transition-state theory on rev-vdW-DF2//r2SCAN+rVV10 run on methylated amorphous SiO2 (a model of SiOCH), with 2.8 Si-CH3 and 1.4 OH per nm², carrying the product of O-H* + Ru(PhEt)(Et-chd) → O-Ru(PhEt)(Et-chd·H)*, reaction Ru(PhEt)(Et-chd·H)* + H2 → RuH(PhEt)(Et-chd·H)* + H* (with that H on an atom that held the fragment), in-plane cell area 1.45 nm², pressure of the gas 10 Pa (remark: not checked against measurements; a lower path may exist; one patch of a glass that a learned potential made; the slab may have a lower form) finished: log10 of the rate constant from the adsorbed state in s⁻¹ at 250 °C = -1.4
PBE0-D3(BJ)/SMD//B3LYP-D4 run on aqueous cleavage of the Ge-S bond of Ge(OH)3-SGeH3 (a cluster model of sulfur-passivated germanium) by H2O2 (keeping its O-O bond), with 3 extra explicit water molecules and 1 M etchant, via an associative route other than the lowest route identified (remark: this method missed its lab check) finished: ΔG‡ at 25 °C (maximum rise in G from the reactants or any prior minimum) = 96.8 kJ mol⁻¹
ωB97X-D3(BJ) run on gas-phase abstraction Hf(N(CH3)2)4 + H → Hf(CH3NCH2)(N(CH3)2)3 + H2 finished: entropy of activation at 298 K and 1 bar (doublet pathway, from separated reactants) = -86.1 J/(mol K), ZPVE term in the enthalpy barrier for the doublet channel with respect to infinitely separated reactants = -5.3 kJ mol⁻¹
ωB97X-D3(BJ) run on gaseous WCl5(OH)⁺, doublet, cation of: pentachloro(hydroxo)tungsten finished: maximum Cl–W–O valence angle = 167 degrees
r2SCAN+rVV10 run on clean (010) facet of β-Ga₂O₃, ligand transfer O* + SO2Cl2 → O-SO2Cl* + Cl*, which hands Cl to a top Ga atom (originally bonded to 3 O), surface area of 1.37 nm² per cell (remark: the surface is metastable, as it has a lower form) finished: net Bader charge on the reacting Ga atom at the saddle point = 1.88 e, net Bader charge on the reacting O atom at the saddle point = -1.20 e, net Bader charge on the reacting S atom at the saddle point = 2.88 e, net Bader charge on the reacting Cl atom at the saddle point = -0.22 e
r²SCAN run on a-InGaZnO (In:Ga:Zn = 10:1:1), O atom (bonded to 2 In and 1 Zn; 3.13 Å from the defect) at an O vacancy (charge +2; the missing O was bonded to 3 In; nearest metals In at 2.1 Å, In at 2.3 Å, In at 2.5 Å, In at 2.9 Å and In at 3.4 Å) (remark: not checked against measurements; a learned potential made the glass; without the cell's charged background, about 0.2 eV higher per unit of positive charge; with the core hole its sign may differ) finished: O 1s binding energy shift without final-state effects, relative to the O average in the defect-free film = -0.55 eV, O 1s BE shift (initial state only, same atom, defective minus pristine) = -0.13 eV
scalar-relativistic ωB97M-V run on pair of neutral S and Sb atoms in vacuum, lowest-energy electronic solution found, classical scattering integral over the repulsive part of the pair potential, energy as E_CM (remark: not checked against measurements) finished: σ_m at 100 eV = 4.32 Å², σ_m at 300 eV = 2.56 Å², σ_m at 1000 eV = 1.33 Å², σ_m at 3000 eV = 0.638 Å²
HSE06 ΔSCF on r2SCAN+rVV10 geometries run on bare monoclinic ZrO2(-111), Hf atom (in C9H24HfN3; bonded to 3 N, and to 3 O of the surface) of the adsorbed product of the step Hf(NEtMe)4 → Hf(NEtMe)3* + NEtMe*, coverage 0.75 per nm² (remark: its lab check passed, but had no case like this; its calibration, in a metal, may not carry over; the product may have lower forms; less sure for a transition metal in a compound) finished: E_B(Hf 4f7/2) (adsorbate-free surface E_vac = 0, calibrated to one experimental line) = 21.17 eV